SevenNet-0 (machine-learned potential) run on Cd3ZnS4 (Pm-3m) (remark: doubtful: the cell and its end members may not have kept one structure) finished: mixing energy relative to CdS and ZnS in the Fm-3m structure = 27.61 meV atom⁻¹
PBEsol run on ZnCdS2 (P4/mmm) (remark: doubtful: the cell and its end members may not have kept one structure) finished: mixing energy relative to CdS and ZnS in the Fm-3m structure = 56.07 meV atom⁻¹